When Nb5Pd in Cmmm (-1% biaxial strain in the (010) plane) is calculated with DFT (r2SCAN), the frequency of the lowest Γ-point optical mode (negative values denote imaginary frequencies) is 111.2 cm⁻¹.
When Ba3SrC8 in C2 (+3.6% shear strain between [100] and [010]) is calculated with DFT (PBEsol), the frequency of the lowest Γ-point optical mode (negative values denote imaginary frequencies) is 45.93 cm⁻¹.